Formula & Symmetry & Case & Functional & Remark & Result \\
\hline
gaseous W(vinyl)Cl4 & - & name: tetrachloro(vinyl)tungsten & ωB97M-V//ωB97X-D3(BJ) & not checked against measurements & adiabatic electron affinity (AEA) 3.16 eV \\
process MoF₄Cl(g) + e⁻ → MoF₄(g) + Cl⁺(g) + 2e⁻ & - & - & PBE0-D3(BJ)//ωB97X-D3(BJ) & not checked against measurements & 0 K thermochemical limit for the reaction 15.62 eV \\
methylated amorphous SiO₂ as a model for SiOCH, with 2.8 Si–CH₃ nm⁻² and 1.4 OH nm⁻² & - & MoO2Cl2 adsorbed on a full inhibitor layer of (dimethylamino)trimethylsilane (bound by SiMe3(NMe2) + H* → SiC3H9* + C2H7N; 0.7 per nm²), 1.45 nm² surface unit cell, gas-phase pressure of 10 Pa & transition-state theory on r²SCAN+rVV10 & not checked against measurements; one patch of a glass that a learned potential made; the slab may have a lower form; with estimated vibrations & log10 of the equilibrium site occupancy (fraction of sites) by the intact molecule at 400 °C, neglecting reactions -9.8 \\
clean (110) surface of NiAl & - & O atom (bonded to C; one of 4 alike) of intact adsorbed W(CO)6, surface coverage 1.08 nm⁻² & r²SCAN ΔSCF on r²SCAN+rVV10 geometries & its lab check passed, but had no case like this; at best metastable, as a reacted form is lower & binding energy Eb of the oxygen 1s level with respect to the Fermi energy after calibration to one experimental line 532.66 eV \\
4H-silicon carbide & - & bismuth–vacancy pair moving on the silicon sublattice, path: the lowest for long-range travel within one plane, charge -2 & r2SCAN & a rival form or path lies close; not checked against measurements & migration volume ΔVm = ∂Em/∂P 7.5 Å³ \\
gaseous NH2F & - & name: fluoroamine & binary-encounter-Bethe (BEB) theory on Hartree-Fock orbitals with an ωB97M-V threshold & not checked against measurements & ⟨σ_ion v⟩ for Maxwellian electrons at kT_e = 2 eV 3.2e-17 m³/s; ⟨σ_ion v⟩ for Maxwellian electrons at kT_e = 3 eV 3.2e-16 m³/s; ⟨σ_ion v⟩ for Maxwellian electrons at kT_e = 5 eV 2.6e-15 m³/s; ⟨σ_ion v⟩ for Maxwellian electrons at kT_e = 10 eV 1.7e-14 m³/s \\
zinc-blende AlAs & F-43m & vacancy of As, charge +3 & r2SCAN & such values missed their lab check, which had only other elements & initial-state Al 2p core-level binding-energy shift relative to the perfect crystal, averaged over 4 atoms 3.1 Å from the defect center 1.45 eV \\
charge-compensated Al/Ge co-doped polar orthorhombic Hf₀.₅Zr₀.₅O₂ (Pca2_1) with Al on 6.25% and Ge on 3.12% of cation sites and vacancies on 1.56% of O sites & - & 0 GPa, Zr₁₅Hf₁₄Al₂GeO₆₃ quasirandom supercell, single configuration, single domain, 1-axis on the long axis, 3-axis on the polarization vector as defined from cubic fluorite & r²SCAN+rVV10 & not checked against measurements & d33,f of a substrate-clamped film along the c axis -4.80 pm/V \\
the reaction CNH2* → NH2* + C* on Si-terminated C54-TiSi2(111) & - & - & optB88-vdW//rev-vdW-DF2 & not checked against measurements; the surface itself rearranges & reaction energy for separately adsorbed reactants and products -1.10 eV \\
monoclinic arsenic(III) selenide & - & point defect Bᵢ & r²SCAN+rVV10 & the spin is unsure; a lower state may be missing & number of singly occupied orbitals in the +3 charge state 0.0; number of singly occupied orbitals in the +1 charge state 0.0; number of singly occupied orbitals in the 0 charge state 1; number of singly occupied orbitals in the -1 charge state 0.0; B local moment for q = 0 (PAW sphere) -0.01 Bohr magnetons \\
amorphous Al₂O₃ with 7.2 OH/nm² & - & reaction [C4H10O3P]* + Ru(tmm)(CO)3 → [C4H10O3P]Ru(tmm)(CO)2* + CO (Ru(tmm)(CO)3 = tricarbonyl(trimethylenemethane)ruthenium) at a full inhibitor layer of butylphosphonic acid (bound by BuPO3H2 + OH* → PC4H10O3* + H2O; 5.4 per nm²), 1.11 nm² surface unit cell, gas-phase pressure of 10 Pa & transition-state theory on rev-vdW-DF2//r²SCAN+rVV10 & not checked against measurements; from a constrained structure, not a true saddle; one patch of a glass that a learned potential made; the reference layer relaxed to a lower form; the slab has a lower form; with estimated vibrations & Arrhenius activation energy at 250 °C, relative to the adsorbed state 3.91 eV; common logarithm of the forward reaction rate coefficient (per second, from the adsorbed state) at 250 °C -25.7; log10 of the reactive uptake coefficient at 250 °C -39.6 \\
the reaction ZnF* → Zn* + F* on Mo(110) & - & - & RPBE//rev-vdW-DF2 & this method puts whole depositions too far uphill & reaction energy for separately adsorbed reactants and products -0.25 eV \\
hydroxylated monoclinic HfO2(-111), with 2.3 terminal OH and 2.3 bridging OH per nm² & - & surface Hf atom (bonded to 6 O, and to O of the adsorbate; 1.6 Å below the adsorbate-free surface's top heavy atom; one of 2 alike) beside intact adsorbed RuO4, coverage 0.76 per nm² & r²SCAN ΔSCF on r²SCAN+rVV10 geometries & its lab check passed, but had no case like this; less sure for a transition metal in a compound & Hf 4f7/2 chemical shift referenced to the substrate's own Hf 4f7/2 line -0.03 eV; initial-state contribution to the substrate-referenced hafnium 4f7/2 binding-energy shift -0.13 eV; Hf 4f7/2 XPS shift due to final-state effects, measured from the substrate's own peak 0.10 eV \\
Co & Fm-3m & H trapped at a vacancy, ferromagnetic, H next to 5 Co & RPBE & - & H vibrational energy ħω (lowest of three modes, frozen host lattice) 51 meV; H vibrational energy ħω (middle of three modes, frozen host lattice) 108 meV; highest vibrational mode energy ħω of H (host atoms fixed) 108 meV \\
HfCl₄ on the unpassivated (111) face of bixbyite-phase In₂O₃ & - & non-dissociative adsorption, θ = 0.56 nm⁻² & RPBE-D3//r²SCAN+rVV10 & not checked against measurements; partly dissociated, with a bond stretched by over 18%; at best metastable, as a reacted form is lower in r2SCAN+rVV10 & ΔE_ads (negative means binding) -2.26 eV \\
polar o-phase (Pca21) ZrO₂ (101) film with 8 layers of metal ions and vacuum on both sides & - & polar c axis, coverage of 2 H₂O per 37 Å² on each face & r²SCAN+rVV10 & not checked against measurements; it may have no barrier to the lower form; only metastable & mean cation q_Bader (cation layer 1 from the +P face) 2.67 e; mean cation q_Bader (cation layer 2 from the +P face) 2.67 e; mean cation q_Bader (cation layer 3 from the +P face) 2.68 e; mean cation q_Bader (cation layer 4 from the +P face) 2.68 e; mean cation q_Bader (cation layer 5 from the +P face) 2.68 e; mean cation q_Bader (cation layer 6 from the +P face) 2.68 e \\